{"compound": "Pb3Hg2Mg2GeAs8", "space_group": "C2", "method": "r²SCAN", "energy of mixing from MgHgPb2As4 and MgHgGe2As4 in the I-4 structure [meV/atom]": 9.025}